TM run on cubic CsTe2O6 in Fd-3m, neutral Xe interstitial, vs. pure elements, 36 atoms/cell (remark: doubtful: it includes the strain energy of another functional's geometry) finished: formation energy = 4.11 eV
GGA-PBEsol run on lisiguangite (CuPtBiS3), (001) surface plane, t_film = 12.5 Å finished: electron affinity = 4.53 eV
PET-OMAD-S (machine-learned potential) run on orthorhombic HfTe5 in Cmcm, Hf-site Sc, 1 of 6 replaced (remark: doubtful: it includes the strain energy of another functional's geometry) finished: substitution energy = -0.30 eV
HISS run on monoclinic EuGa in C2/m, (001) surface plane, t_film = 10.5 Å (remark: doubtful: it includes the strain energy of another functional's geometry) finished: surface energy = 0.48 J/m²
HSE06 hybrid DFT run on tetragonal Zr2Zn3 in P4/mbm, (100) surface plane, t_film = 9.7 Å finished: calculated band gap = 0.00 eV
HSE06 hybrid DFT run on cubic Ba4SrSn3O12 in Im-3m, neutral missing O atom (next to 2 Sn), vs. pure elements, 40 atoms/cell (remark: doubtful: it includes the strain energy of another functional's geometry) finished: formation energy = -2.72 eV
GGA-PBEsol run on Hf3TiSe8 in P1 finished: formation energy = -1.12 eV per atom
r2SCAN+rVV10+SOC run on hexagonal Nb4GaC2P in P-6m2, neutral missing P atom, simulation box of 32 atoms finished: density of states within about 0.4 eV of the Fermi level = 0.407 states/eV per atom
r2SCAN+rVV10 run on WMo2STe4Se in Cm (remark: doubtful) finished: electron effective mass = 0.64 electron masses
GGA-PBEsol run on hexagonal ScZr8 in P6/mmm, (10-10) surface plane, t_film = 7.4 Å finished: calculated band gap = 0.00 eV
rVV10 run on triclinic Mo2V2S7Se in P1, S-site Sb (site 1 of 7), 1 of 14 replaced finished: substitution energy = 2.13 eV
r2SCAN meta-GGA run on hexagonal CaMn6As4 in P-6m2 (remark: not the ground state) finished: density of states within about 0.4 eV of the Fermi level = 0.599 states/eV per atom, spin polarisation near the Fermi level = -16.28 %, largest spin moment on one atom = 3.689 μB
GGA-PBEsol run on trigonal Mg7In2Ga in P3m1, neutral missing In atom (8-fold site), simulation box of 40 atoms finished: density of states within about 0.4 eV of the Fermi level = 0.333 states/eV per atom
LAK run on orthorhombic WSiGe in Amm2 (remark: doubtful: it includes the strain energy of another functional's geometry) finished: energy of mixing from WSi2 and WGe2 in the Cmcm structure = 33.12 meV/atom
GGA-PBEsol run on trigonal BeZn2SeTe2 in P3m1, (11-20) surface plane, t_film = 4.1 Å finished: ionization energy = 5.65 eV
GGA-PBEsol run on TiAl3-type VPd3, (100) surface plane, t_film = 5.7 Å (remark: not the ground state) finished: work function = 4.70 eV
WC run on monoclinic Mg3Ga2GeO8 in Cm, neutral Mg on the Ga site (site 2 of 2), simulation box of 28 atoms finished: net spin moment of the cell = 1 μB, largest spin moment on one atom = 0.467 μB
r2SCAN meta-GGA run on tetragonal Sc4TiIn5 in P4/mmm (remark: doubtful: two programs disagree under PBEsol) finished: density of states within about 0.2 eV of the Fermi level = 0.558 states/eV per atom
SCAN+rVV10 run on monoclinic Al2Ga4Te3S3 in Cm finished: formation energy = -0.58 eV per atom
DFT-LDA run on orthorhombic SrCa2Te3 in Immm finished: volume = 31.5 Å³ per atom
r2SCAN meta-GGA run on D019 La3Al, (0001) surface plane, t_film = 8.1 Å finished: work function = 3.22 eV
HSE06 hybrid DFT run on orthorhombic Cd2GeAs4 in Pnma, Cd-site Cu, 1 of 8 replaced finished: calculated widest gap near the Fermi level = 0.469 eV, calculated gap between filled and empty levels = 0.000 eV
DFT-LDA run on tetragonal YCu4P2 in P4_2/mnm, neutral Cu on the Y site, simulation box of 28 atoms finished: density of states within about 0.4 eV of the Fermi level = 0.252 states/eV per atom
GGA-PBEsol run on LiNbO3-type LiTaO3, Ta-site Cd, 1 of 8 replaced finished: net spin moment of the cell = 0.994 μB, largest spin moment on one atom = 0.137 μB
HSE06 hybrid DFT run on LiAlH4 in I41/a, (001) surface, 13.0 Å film finished: calculated band gap = 5.32 eV
HSE06 hybrid DFT run on inverse Heusler Fe2CoGe, (110) surface plane, t_film = 4.0 Å finished: magnetic moment = 2.04 μB per atom
r2SCAN meta-GGA run on HfTa5W6 in Immm finished: lattice constant a = 4.583 Å, lattice constant b = 6.480 Å, lattice constant c = 13.75 Å, density = 17.78 g/cm³, mean distance to the nearest neighbour = 2.788 Å, shortest distance between two atoms = 2.783 Å
HSE06 hybrid DFT run on tetragonal Zr2TiNbN4 in P4mm, (110) surface plane, t_film = 8.9 Å (remark: doubtful: it includes the strain energy of another functional's geometry) finished: surface energy = 1.30 J/m²
GGA-PBEsol run on Ca2Cu3, (10-10) film, approximately 11 Å thick, with Eu on the outermost Ca sites finished: calculated band gap = 0.00 eV
GGA-PBEsol run on Mg2LaZn2Sn2, (11-20) film, ≈9-Å-thick layer with the outermost Mg substituted by Li, indices in the ordered crystal's lattice basis finished: mean distance to the nearest neighbour = 2.780 Å, height between the outermost atoms = 7.350 Å, distance from a replaced site to the nearest atom of the rest of the film = 2.828 Å
DFT-LDA run on monoclinic InAlPSb in P2_1/m, neutral P on the Sb site, simulation box of 32 atoms finished: density of states within about 0.4 eV of the Fermi level = 0.314 states/eV per atom
r2SCAN meta-GGA run on hexagonal YbZnPb in P6_3mc, (10-10) surface plane, t_film = 4.1 Å (remark: doubtful) finished: density of states within about 0.2 eV of the Fermi level = 1.580 states/eV per atom